Calculations on the removal of one surface atom as AlF(g) on initially unpassivated aluminum (111) surface with fluorine adsorbed to an areal density of 29.0 atoms/nm² (0.83 nm^2 surface supercell) with r2SCAN+rVV10 (remark: not checked against measurements; a rebuilt layer, which a real surface needn't reach; an upper bound) yield a removal energy of the most easily removed site found, with surface species providing any ligands of 5.05 eV. Calculations on the removal of one surface atom as Ni(g) on initially unpassivated nickel (100) surface with hydrogen adsorbed to an areal density of 4.2 atoms/nm² (0.96 nm^2 surface supercell) with r2SCAN+rVV10 (remark: not checked against measurements; a rebuilt layer, which a real surface needn't reach; an upper bound; its electronic state is in doubt) yield a removal energy of the most easily removed site found, with surface species providing any ligands of 5.75 eV. With RPBE//r2SCAN+rVV10, we obtain for the removal of one surface atom as SiH3(g) on Si(111), with one H on each top Si atom, after adsorbing 5.2 H per nm² (1.15 nm² cell) (remark: not checked against measurements; a rebuilt layer, which a real surface needn't reach; an upper bound) a removal energy of the most easily removed site found, with surface species providing any ligands of 2.63 eV. Calculations on the removal of one surface atom as CF(g) on originally adsorbate-free diamond(100) with rows of non-buckled dimers in 2×1 order, with 4.0 F nm⁻² added by adsorption (1.01 nm^2 surface supercell) with r2SCAN+rVV10 (remark: not checked against measurements; an upper bound; its electronic state is in doubt; r2SCAN+rVV10's magnetism here may be an artefact) yield a removal energy of the most easily removed site found, with surface species providing any ligands of 8.27 eV. With HSE06//r2SCAN+rVV10, we obtain for the removal of one surface atom as SiF4(g) on Si0.5Ge0.5(100)-2×1 with one H per dimer atom, post-replacement of 4.9 H/nm² with F (1.23 nm^2 surface supercell) (remark: not checked against measurements; a rebuilt layer, which a real surface needn't reach; an upper bound; one random arrangement of the alloy) a removal energy of the most easily removed site found, with surface species providing any ligands of 1.90 eV. Calculations on the removal of one surface atom as HfCl4(g) on initially clean m-HfO2(001) with 11.4 HCl/nm² adsorbed (rearranged structure) (1.05 nm^2 surface supercell) with RPBE//r2SCAN+rVV10 (remark: not checked against measurements; a rebuilt layer, which a real surface needn't reach; an upper bound) yield a removal energy of the most easily removed site found, with surface species providing any ligands of 0.36 eV. With HSE06//r2SCAN+rVV10, we obtain for the removal of one surface atom as H2O(g) on initially bare amorphous Al2O3, after adsorbing 7.2 HCl per nm² (1.11 nm² cell) (remark: not checked against measurements; a rebuilt layer, which a real surface needn't reach; an upper bound; one patch of a glass that a learned potential made) a removal energy of the most easily removed site found, with surface species providing any ligands of 1.13 eV. With RPBE//r2SCAN+rVV10, we obtain for the removal of one surface atom as NH3(g) on GaN(0001) with 75% of the surface Ga atoms terminated by OH and 25% by H2O, after adsorption of 1.9 HF/nm² (1.05 nm^2 surface supercell) (remark: not checked against measurements; an upper bound; the polar slab has an unscreened field; the starting surface has a lower form) a removal energy of the most easily removed site found, with surface species providing any ligands of 1.51 eV. With rev-vdW-DF2//r2SCAN+rVV10, we obtain for the removal of one surface atom as Ti(g) on rearranged form of bare C54-TiSi2(001), after adsorbing 0.6 Cl per nm² (1.57 nm² cell) (remark: not checked against measurements; a rebuilt layer, which a real surface needn't reach; an upper bound) a removal energy of the most easily removed site found, with surface species providing any ligands of 7.18 eV. With r2SCAN+rVV10, we obtain for the removal of one surface atom as GeBr4(g) on initially bare Ge(100), with buckled dimers (p(2×2)), after adsorbing 7.8 Br per nm² (1.28 nm² cell) (remark: not checked against measurements; a rebuilt layer, which a real surface needn't reach; an upper bound) a removal energy of the most easily removed site found, with surface species providing any ligands of 2.95 eV. Calculations on the removal of one surface atom as MoO3(g) on MoS2 monolayer with O on 8.6 S sites per nm² (1.40 nm^2 surface supercell) with HSE06//r2SCAN+rVV10 (remark: not checked against measurements; an upper bound) yield a removal energy of the most easily removed site found, with surface species providing any ligands of 9.57 eV. With RPBE//r2SCAN+rVV10, we obtain for the removal of one surface atom as ZrF4(g) on fluorinated monoclinic ZrO2 (001) surface with 7.5 F in bridging sites per nm², after 5.6 HF per nm² adsorbed (1.07 nm^2 surface supercell) (remark: not checked against measurements; a rebuilt layer, which a real surface needn't reach; an upper bound) a removal energy of the most easily removed site found, with surface species providing any ligands of 0.71 eV. Calculations on the removal of one surface atom as Cu(g) on initially unpassivated copper (111) surface with fluorine adsorbed to an areal density of 18.2 atoms/nm² (0.66 nm^2 surface supercell) with RPBE//r2SCAN+rVV10 (remark: not checked against measurements; a rebuilt layer, which a real surface needn't reach; an upper bound) yield a removal energy of the most easily removed site found, with surface species providing any ligands of 2.79 eV. Calculations on the removal of one surface atom as GaF3(g) on initially bare amorphous InGaZnO4, after adsorbing 7.7 HF per nm² (1.16 nm² cell) with RPBE//r2SCAN+rVV10 (remark: not checked against measurements; a rebuilt layer, which a real surface needn't reach; an upper bound; one patch of a glass that a learned potential made) yield a removal energy of the most easily removed site found, with surface species providing any ligands of 1.85 eV. With rev-vdW-DF2//r2SCAN+rVV10, we obtain for the removal of one surface atom as PF3(g) on F/InP(110) with 16.3 F atoms nm⁻² adsorbed on the originally clean surface (1.47 nm^2 surface supercell) (remark: not checked against measurements; a rebuilt layer, which a real surface needn't reach; an upper bound) a removal energy of the most easily removed site found, with surface species providing any ligands of 0.30 eV. With r2SCAN+rVV10, we obtain for the removal of one surface atom as AlBr3(g) on pristine AlN(10-10) after adsorption of 3.2 HBr/nm² (0.93 nm^2 surface supercell) (remark: not checked against measurements; an upper bound) a removal energy of the most easily removed site found, with surface species providing any ligands of 7.73 eV.